Calculated properties

[DFT (r2SCAN)] MgZnSiO₄ (C2/m, No. 12), In substituting for Si (InSi), 1 in 4: lattice parameter a = 10.29 Å, b lattice parameter = 5.969 Å, c = 5.004 Å, average nearest-neighbor distance at the 4-coordinate dopant site = 2.068 Å, relative change in volume per atom = 3.809 %